Formula; Space group; Method; Valence spin splitting [meV]; Valence spin splitting coefficient α [eV Å]; Conduction spin splitting [meV]; Conduction spin splitting coefficient α [eV Å]
rhombohedral K₄CaCl₆ (potassium calcium chloride); No. 167; r2SCAN + SOC; 0.00; 0.00; 0.00; 0.00